Simulation summary

* FrICl6 (R-3m): r2SCAN+rVV10 ⟨V<sub>Bader</sub>⟩(Fr) 40.0 Å³, ⟨V<sub>Bader</sub>⟩(I) 16.9 Å³, ⟨V<sub>Bader</sub>⟩(Cl) 32.7 Å³
* K<sub>2</sub>RbSbBr<sub>8</sub> (P-1): r2SCAN+rVV10 ⟨V<sub>Bader</sub>⟩(Rb) 32.0 Å³, ⟨V<sub>Bader</sub>⟩(K) 22.4 Å³, ⟨V<sub>Bader</sub>⟩(Sb) 16.1 Å³, ⟨V<sub>Bader</sub>⟩(Br) 39.5 Å³
* InAgTeS (I2<sub>1</sub>2<sub>1</sub>2<sub>1</sub>): r2SCAN+rVV10 ⟨V<sub>Bader</sub>⟩(Ag) 23.5 Å³, ⟨V<sub>Bader</sub>⟩(In) 21.7 Å³, ⟨V<sub>Bader</sub>⟩(Te) 40.0 Å³, ⟨V<sub>Bader</sub>⟩(S) 28.4 Å³
* MoY<sub>3</sub>O<sub>6</sub> (R-3): r2SCAN+U ⟨V<sub>Bader</sub>⟩(Y) 12.9 Å³, ⟨V<sub>Bader</sub>⟩(Mo) 13.0 Å³, ⟨V<sub>Bader</sub>⟩(O) 15.1 Å³
* CrLaSi<sub>2</sub> (Cmcm): DFT-r2SCAN ⟨V<sub>Bader</sub>⟩(La) 21.7 Å³, ⟨V<sub>Bader</sub>⟩(Cr) 14.3 Å³, ⟨V<sub>Bader</sub>⟩(Si) 21.5 Å³
* PH<sub>4</sub>I (P4/nmm): r2SCAN+rVV10 ⟨V<sub>Bader</sub>⟩(P) 9.1 Å³, ⟨V<sub>Bader</sub>⟩(H) 8.6 Å³, ⟨V<sub>Bader</sub>⟩(I) 46.7 Å³
* BiCsCl<sub>14</sub> (P1): r2SCAN+rVV10 ⟨V<sub>Bader</sub>⟩(Cs) 38.1 Å³, ⟨V<sub>Bader</sub>⟩(Bi) 22.1 Å³, ⟨V<sub>Bader</sub>⟩(Cl) 29.5 Å³
* Pt<sub>2</sub>Ni<sub>2</sub>V (C2/m): DFT-r2SCAN ⟨V<sub>Bader</sub>⟩(V) 9.0 Å³, ⟨V<sub>Bader</sub>⟩(Ni) 10.8 Å³, ⟨V<sub>Bader</sub>⟩(Pt) 17.0 Å³
* Y<sub>5</sub>BSe<sub>4</sub> (I4/m): DFT-r2SCAN ⟨V<sub>Bader</sub>⟩(Y) 15.9 Å³, ⟨V<sub>Bader</sub>⟩(B) 27.1 Å³, ⟨V<sub>Bader</sub>⟩(Se) 31.5 Å³
* Zn<sub>2</sub>SrBa (P4/mmm): DFT-r2SCAN ⟨V<sub>Bader</sub>⟩(Ba) 30.3 Å³, ⟨V<sub>Bader</sub>⟩(Sr) 23.0 Å³, ⟨V<sub>Bader</sub>⟩(Zn) 36.5 Å³
* CaIr2In3 (Cmcm): DFT-r2SCAN ⟨V<sub>Bader</sub>⟩(Ca) 14.5 Å³, ⟨V<sub>Bader</sub>⟩(Ir) 24.4 Å³, ⟨V<sub>Bader</sub>⟩(In) 21.2 Å³
* Rh<sub>2</sub>HfSc (P4/mmm): DFT-r2SCAN ⟨V<sub>Bader</sub>⟩(Sc) 10.1 Å³, ⟨V<sub>Bader</sub>⟩(Hf) 13.4 Å³, ⟨V<sub>Bader</sub>⟩(Rh) 22.1 Å³
* Ba2BiNbO6 (R-3): DFT-r2SCAN ⟨V<sub>Bader</sub>⟩(Ba) 23.3 Å³, ⟨V<sub>Bader</sub>⟩(Bi) 16.8 Å³, ⟨V<sub>Bader</sub>⟩(Nb) 8.9 Å³, ⟨V<sub>Bader</sub>⟩(O) 14.2 Å³
* MoCr2Si (Ama2): DFT-r2SCAN ⟨V<sub>Bader</sub>⟩(Mo) 14.7 Å³, ⟨V<sub>Bader</sub>⟩(Cr) 10.7 Å³, ⟨V<sub>Bader</sub>⟩(Si) 14.7 Å³
* Al<sub>2</sub>PdV (P4/mmm): DFT-r2SCAN ⟨V<sub>Bader</sub>⟩(V) 14.2 Å³, ⟨V<sub>Bader</sub>⟩(Pd) 21.0 Å³, ⟨V<sub>Bader</sub>⟩(Al) 11.4 Å³
* Rh<sub>8</sub>Cr (I4/mmm): DFT-r2SCAN ⟨V<sub>Bader</sub>⟩(Cr) 9.4 Å³, ⟨V<sub>Bader</sub>⟩(Rh) 14.2 Å³